Crystal  Functional  Remark  Minimum adatom–Ru distance in the ground-state adsorption geometry [Å]  Height above the topmost atom of the clean surface at the most stable adsorption site [Å]  q_Bader at the most stable adsorption site [e]  Absolute Hirshfeld spin moment of the adatom at its most stable site [Bohr magnetons]
lone W adatom on the Sb-alloyed Ru(0001) surface, with Sb in 25% of top-layer sites  PBEsol  the adatom is metastable, as it's lower once it enters or rearranges the surface; the added element's arrangement is assumed  2.32  1.30  0.45  0.00